Computed values

[PBE0] ellisite (AsS3Tl3): calculated Eg = 2.24 eV
[HSE06 hybrid DFT] trigonal Bi2CaMg2 in P-3m1, +1.5% equibiaxial strain in (0001): calculated Eg = 0.85 eV